Calculated properties

We ran r2SCAN on CuAu-ordered InCuS2 and found that its explicit (electron-phonon) part of the temperature derivative of the energy gap at 300 K is -0.04 meV/K, its fixed-lattice el-ph contribution to ΔE_g(ZPR) is -35 meV and its phonon-induced band gap shift at 300 K (fixed lattice, including zero-point motion) is -34 meV. We ran r2SCAN on SrSnP2O8 (C2/c, no. 15) (evaluated at temperature T = 600 K) and found that its a-axis κ_ph within one 100 nm crystallite is 1.2 W/(m K), its b-axis lattice thermal conductivity of a single 100 nm grain is 1.9 W/(m K) and its single-grain lattice thermal conductivity κ_l (c axis, 100 nm grain) is 1.4 W/(m K).